[BiCl4(H2O)2]⁻(aq), singlet with an octahedral ligand arrangement by ωB97M-V/SMD//B3LYP-D4 with no outer waters → WBI_min(Bi–Cl) 0.45, largest WBI among the Bi–Cl bonds 0.59, WBI for the Bi–O_water bond 0.15
bare rutile TiO2(110), ordered monolayer of the thiol C4H10S (R-SH → RS* + H*, R = butyl, H* on a surface anion), molecules packed at 3.49 per nm², 2 to a cell by rev-vdW-DF2 (remark: sensitive to the slab's thickness; protons moved, so the layer isn't quite the equation's product) → number of gauche defects in the tails 0 per cell, number of adsorbate–surface bonds averaged over the molecules 1 per molecule, average distance from the adsorbate's S to the surface Ti atoms it is bonded to 2.59 Å
otherwise H-covered GaN(0001), strained by +1.5% in its plane, reaction NH2* + H* → NH3(g) (recombinative desorption) at two neighbouring top atoms (Ga-NH2 and Ga-H), H on three top atoms in four, 1.08 nm² cell by r2SCAN+rVV10 (remark: not checked against measurements) → reaction energy to the separated products 2.56 eV, E_rxn, adsorbed final state, no desorption 0.83 eV, desorption energy E_des (gaseous product) 1.73 eV
ceria (No. 225), cubic fluorite, shear plane (001), shear direction [110], all other σij = 0 by r2SCAN (remark: past the first instability in r2SCAN) → lowest vibrational frequency of a small supercell strained 24.5% in shear (rigid translations removed, imaginary shown as negative) -1.78 THz, lowest vibrational frequency of a small supercell strained 28% in shear (rigid translations removed, imaginary shown as negative) -2.38 THz
SiO2/Ge(001) interface, mean line of the regular Ge atoms inside the Ge in a stack by HSE06 ΔSCF (remark: one small model of the interface) → difference of the Ge 2p binding energy from that of gaseous GeH4 (the solid's counted from the valence band maximum of Ge, and the gas's from the vacuum level) -7.51 eV
amorphous Si3N4 with 4.3 NH2 and 4.3 NH per nm², carrying the product of N-H* + Mo(NtBu)2(NMe2)2 → N-Mo(NtBu)2(NMe2)* + HNMe2, reaction Mo(NtBu)2(NMe2)* + H2 → MoH(NtBu)(NHtBu)(NMe2)*, A = 2.33 nm² per cell by r2SCAN+rVV10 (remark: one patch of a glass that a learned potential made; the slab has a lower form) → partial charge of the reacting Mo atom at the transition state from Bader analysis 2.31 e, partial charge of the reacting N atom at the transition state from Bader analysis -1.21 e
gas-phase ligand exchange Mo(CH2CHCH2)Cp(CO)2 + AlH3 → MoH(CH2CHCH2)(CO)2 + AlH2Cp by ωB97X-D3(BJ) → singlet TS entropy with respect to the isolated reactants (step 1 of 2, 298 K, 1 bar) -159.4 J/(mol K), vibrational zero-point term in H(TS) − H(separated reactants) for elementary step 1 of 2 along the singlet route 8.4 kJ/mol
bare molybdenum(110), MoO2Cl2 adsorbed on a full inhibitor layer of methoxytrimethylsilane (bound by SiMe3(OMe) → SiC4H11O* + ½ H2; 2.6 per nm²), less one molecule per cell,, A = 1.54 nm² per cell by r2SCAN+rVV10 (remark: not checked against measurements) → molecular E_ads, negative for exothermic adsorption -5.52 eV
the aqueous cleavage of the Si-Si bond of Si(SiH3)2(OH)-SiH3 (a cluster model of silicon) by HF2⁻, 1 further explicit water, etchant at 1 mol/L, associative path by B3LYP-D4/C-PCM (remark: this method missed its lab check; rough, as its top isn't a saddle; with so few waters the separated reactants lie too high, so the etchant seems too reactive) → G(top) − G(bottom) at 25 °C for the two points that set the ωB97M-V barrier 94.2 kJ/mol
TiCl4 adsorbed on bare monoclinic HfO2(001), coverage 0.95 per nm², intact by ωB97M-V//r2SCAN+rVV10 (remark: not checked against measurements; the surface is metastable, as it has a lower form; at best metastable, as a reacted form is lower in r2SCAN+rVV10) → energy of adsorption, negative when adsorption is favorable -3.14 eV
hydrogenated amorphous silicon carbide (SiC:H) with 42% H (modelled as Si40C44H60), reaction Si-H + H2O → Si-OH + H2 of one molecule with one Si-H bond, at one 1.48 Å bond picked as typical, with the attacked Si bonded to H at 1.48, C at 1.92, C at 1.93 and C at 2.03 Å, and the leaving H to 1 Si by rev-vdW-DF2 on r2SCAN+rVV10 geometries (remark: barely checked against measurements; the glass is a bond-switching model; probably about 0.2 eV too low, to judge by coupled cluster on molecules) → transition-state energy relative to the gas-phase molecule and pristine glass 1.91 eV, transition-state energy above the molecule's lowest state beside the bond 1.99 eV
aqueous cleavage of the Si-F bond of Si(OH)3-F by water (helped by NH4⁺), 3 extra explicit H2O, [etchant] = 1 M, associative pathway by r2SCAN-D4/SMD//B3LYP-D4 (remark: this method missed its lab check) → ΔG of the reactant complex vs. separated reactants (25 °C) 7.4 kJ/mol, Gibbs free energy change at 25 °C from the separated reactants to transition state 1 (Si-O bond-forming step) 41.3 kJ/mol, ΔG of the first intermediate (adduct) vs. separated reactants at 25 °C 33.4 kJ/mol, Gibbs free energy of the second intermediate (adduct) relative to the separated reactants at 25 °C 37.1 kJ/mol, TS3 free energy relative to infinitely separated reactants (Si–F scission with 2 H transfers, T = 25 °C) 63.5 kJ/mol, relative Gibbs energy of the post-reaction complex (25 °C, separated reactants as zero) 25.4 kJ/mol
gold (No. 225), Au-site Pt at the (111) ISF, vs. its position in the bulk host by PBEsol on rescaled r2SCAN geometries (VASP) (remark: not checked against measurements) → segregation energy in a hexagonally stacked layer 1.2 Å from the fault centre 0.062 eV, segregation energy in a cubic-stacked layer 3.6 Å from the fault centre 0.028 eV, segregation energy in a cubic-stacked layer 6.0 Å from the fault centre 0.007 eV
gaseous Zn(NEtMe), name: (ethylmethylamido)zinc by ωB97M-V//ωB97X-D3(BJ) (remark: the ion is at best metastable) → energy change of the cation on relaxation from the neutral geometry -0.21 eV
protolytic elimination of HCl from CuCl + HCOOH to form Cu(HCOO) in the gas phase by collision-limit rate theory on ωB97M-V//ωB97X-D3(BJ) (remark: this method missed its lab check on rates; no saddle was found, and the real rate may be far lower; the pair may be trapped as a complex) → upper limit to log₁₀ k at 100 °C (high-pressure limit, k in cm³ molecule⁻¹ s⁻¹) -15.8, upper limit to log₁₀ k at 200 °C (high-pressure limit, k in cm³ molecule⁻¹ s⁻¹) -14.5, upper limit to log₁₀ k at 300 °C (high-pressure limit, k in cm³ molecule⁻¹ s⁻¹) -13.6, upper limit to log₁₀ k at 400 °C (high-pressure limit, k in cm³ molecule⁻¹ s⁻¹) -13.0
Pb at the fcc Cu Σ5 (210)[001] symmetric tilt GB, optimal segregation site, A = 0.86 nm² per solute atom by r2SCAN → d_min(Pb-Cu) at the Pb solute 2.73 Å, QTAIM charge of the Pb solute 0.18 e, Voronoi atomic volume of segregated Pb 15.2 Å³